Calculations on Zr4ZnN3 (P63/mmc) with r²SCAN yield a cell parameter a of 3.259 Å and a c of 24.58 Å.